DFT results

compound, case, functional, remark, lower limit of log10 of the uptake rate on Ru(0001) over that on Si3N4 (150 °C), lower limit of log10 of the uptake rate on Ru(0001) over that on Si3N4 (250 °C), lower limit of log10 of the uptake rate on Ru(0001) over that on Si3N4 (350 °C), upper limit of log10 of the uptake rate on Ru(0001) over that on Si3N4 (150 °C), upper limit of log10 of the uptake rate on Ru(0001) over that on Si3N4 (250 °C), upper limit of log10 of the uptake rate on Ru(0001) over that on Si3N4 (350 °C)
bare Ru(0001) versus amorphous Si3N4 with 4.3 NH2 and 4.3 NH per nm², "initial uptake of tricarbonyl(trimethylenemethane)ruthenium after the inhibitor bis(dimethylamino)dimethylsilane (100 Pa; a full layer wherever it stays), precursor at 10 Pa", transition-state theory on rev-vdW-DF2//r²SCAN+rVV10 (no better than guessing on published processes), "this method missed its lab check on sticking probabilities; first steps on ideal surfaces, not a film's selectivity; one patch of a glass that a learned potential made; the limits are for a further step that takes 1 s or no time; the slab has a lower form; this approach missed its lab check on selectivity; uptake on Ru(0001) may be too high", -2.8, -2.4, -2.1, 2.4, 3.1, 2.5